First-principles data

monoclinic yttrium zirconium scandium phosphide (Y4ZrSc3P4) (C2/m) was studied in MACE-MPA-0 (machine-learned potential), where its polycrystalline transverse sound velocity equals 3.381 km/s and its Debye temperature from elastic constants equals 406.3 K.